Computed values

At the r2SCAN+rVV10 level, an m-ZrO2 (001) slab in vacuum (P21/c, 6 cation layers) (each surface carrying 1 added HF per 27 Å²) (remark: not checked against measurements) shows an in-plane surface stress τ in the direction of the 5.13 Å cell vector (positive in tension) of 0.54 N/m, a surface stress σ_s perpendicular to the 5.13 Å cell vector (negative if compressive) of 2.00 N/m and a shear surface stress along the 5.13 Å cell edge (absolute value) of 0.88 N/m.